Calculated properties

Calculations on tungsten at the vanadium position in TiVSi2 (space group Pmmm, No. 47) (25% W substitution) with PBEsol yield a density of states within about 0.4 eV of the Fermi level of 0.661 states/eV per atom.